formula  space group  functional  remark  result
tetragonal WFe₄  I4/mmm, No. 139  PBEsol  -  C13 212.9 GPa; C33 309.7 GPa; C44 127.4 GPa; maximum local spin moment 2.481 Bohr magnetons; Poisson's ratio (Hill) 0.338; polycrystalline longitudinal sound velocity 5.582 km s⁻¹
trigonal RbAg₃Te₂  P-3m1, No. 164  PBEsol  -  C13 9.76 GPa; C33 11.52 GPa; C44 12.42 GPa; Poisson's ratio (Hill) 0.249; polycrystalline longitudinal sound velocity 2.107 km s⁻¹; transverse sound velocity vt of the polycrystalline aggregate 1.218 km s⁻¹
tetragonal Ca₂AuSb  P4/mmm, No. 123  PBEsol  -  C13 45.85 GPa; C33 68.32 GPa; C44 27.39 GPa; ħω_p (directional average) 4.009 eV; Drude ħω_p (ab-plane component) 2.627 eV; ħω_p,c 5.867 eV
rhombohedral CsBiIn₂Br₆  R3, No. 146  HISS  -  C13 9.69 GPa; C33 13.49 GPa; C44 3.99 GPa; Poisson's ratio (Hill) 0.433
tetragonal MgCd₂STe₂  I-4m2, No. 119  LDA  -  C13 43.43 GPa; C33 60.45 GPa; C44 18.71 GPa; Poisson's ratio (Hill) 0.367; polycrystalline longitudinal sound velocity 3.688 km s⁻¹; transverse sound velocity vt of the polycrystalline aggregate 1.691 km s⁻¹
rhombohedral BaPdAgIn  R3m, No. 160  PBEsol  -  C13 22.90 GPa; C33 60.20 GPa; C44 13.57 GPa; ħω_p (directional average) 4.884 eV; Drude ħω_p (ab-plane component) 5.685 eV; ħω_p,c 2.630 eV
CdAlAsS  R3m  r2SCAN  -  C13 41.49 GPa; C33 132.3 GPa; C44 24.85 GPa; Poisson's ratio (Hill) 0.309; polycrystalline longitudinal sound velocity 5.021 km s⁻¹; transverse sound velocity vt of the polycrystalline aggregate 2.641 km s⁻¹
rhombohedral Sr₂SCl₂  R-3m, No. 166  LDA  -  C13 29.71 GPa; C33 49.42 GPa; C44 20.19 GPa; Poisson's ratio (Hill) 0.305
BaLa2Ag  P4mm  HSE06  -  C13 15.67 GPa; C33 33.91 GPa; C44 13.74 GPa; Poisson's ratio (Hill) 0.272; polycrystalline longitudinal sound velocity 2.594 km s⁻¹; transverse sound velocity vt of the polycrystalline aggregate 1.452 km s⁻¹
tetragonal ZrPt₂Zn  P4/mmm, No. 123  HSE12s  -  C13 148.0 GPa; C33 296.1 GPa; C44 59.32 GPa; Poisson's ratio (Hill) 0.345; polycrystalline longitudinal sound velocity 4.422 km s⁻¹; transverse sound velocity vt of the polycrystalline aggregate 2.153 km s⁻¹
hexagonal BaPbSe₂  P6₃/mmc, No. 194  HSE12+SOC  -  C13 31.04 GPa; C33 81.03 GPa; C44 29.89 GPa; Poisson's ratio (Hill) 0.276; polycrystalline longitudinal sound velocity 3.413 km s⁻¹; transverse sound velocity vt of the polycrystalline aggregate 1.899 km s⁻¹
hexagonal RbKLiP  P6₃mc, No. 186  HISS  doubtful: it relaxed to a cell whose proportions differ from the given one's by over 8%  C13 7.95 GPa; C33 6.65 GPa; C44 9.83 GPa; Poisson's ratio (Hill) 0.248; polycrystalline longitudinal sound velocity 3.008 km s⁻¹; transverse sound velocity vt of the polycrystalline aggregate 1.740 km s⁻¹